{"formula": "CoNi", "sg": "R-3m", "xc": "PET-OMat-S (machine-learned potential)", "cell volume per atom [Å³/atom]": 10.8}